1. reaction Ru(cyclo[CH2CHCHCHCHCH])(cymene)* → Ru(cymene)* + cyclo[CH2CHCHCHCHCH]* on Ru(10-15), cymene: p-cymene: rev-vdW-DF2 d(Ru–C) at the transition state for the bond being cleaved 3.14 angstrom, magnitude of the imaginary frequency at the transition state in the rigid-slab approximation 94 cm^-1, net charge on the adsorbate at the saddle point (Bader partitioning) -0.63 e, ZPE difference between transition state and initial state 0.00 eV